formula	system	theory	remark	quadrupole coupling C_Q of ¹⁷O [MHz]
underdense amorphous InGaZnO₄ of density 4.75 g/cm³	O atom (bonded to 2 Ga and 1 Zn; 3.94 Å from the defect) at an O vacancy (charge +2; the missing O was bonded to 1 In, 1 Ga and 1 Zn; nearest metals Zn at 1.9 Å, In at 2.2 Å, Ga at 2.5 Å, Ga at 3.2 Å and Ga at 3.3 Å)	HSE06 on r2SCAN geometries	such values missed their lab check; a learned potential made the glass	4.35